We ran HSE06 on Ca2AlGeAs (space group P-1) and found that its calculated widest gap near the Fermi level is 0.333 eV and its calculated gap between filled and empty levels is 0.333 eV. We ran HSE06 on a substitutional Ge impurity at the Si site in tetragonal BeSiSb$_2$ (space group I$\bar{4}$2d) (10% Ge doping) and found that its calculated widest gap near the Fermi level is 0.846 eV and its calculated gap between filled and empty levels is 0.846 eV. We ran HSE06 on a substitutional Ga impurity at the Cd site in monoclinic Mg$_2$Cd$_2$Se$_3$Te (space group C2) (sublattice concentration 1/8) and found that its calculated widest gap near the Fermi level is 1.810 eV and its calculated gap between filled and empty levels is 0.000 eV. We ran r2SCAN on a substitutional F impurity at the O site (3-fold site) in orthorhombic CsOsNO$_3$ (space group Pnma) (sublattice concentration 1/12) and found that its calculated widest gap near the Fermi level is 1.568 eV and its calculated gap between filled and empty levels is 1.427 eV.